Calculated properties

Crystal	Space group	Functional	Result
Ti4Ta2Nb2Mo	P-1	r2SCAN	elastic constant (C45) 2.5 GPa; elastic constant (C46) 8.8 GPa; elastic constant (C56) 8.6 GPa
Ca3Cu2In7	R-3m, no. 166	r2SCAN	formation energy -0.34 eV/atom